First-principles data

| Crystal | Symmetry | Case | Theory | Remark | Substitution energy [eV] |
|---|---|---|---|---|---|
| Sr2CaLaIr | P4/mmm | Au dopant on an Ir site, on 1 of 6 sublattice sites | MS0 | doubtful: it includes the strain energy of another functional's geometry | -1.0 |
| beta-B3Si | - | Tl dopant on a Si site (site 1 of 2), on 1 of 16 sublattice sites | r2SCAN+D3(BJ) | doubtful: the cell isn't fully relaxed | 2.8 |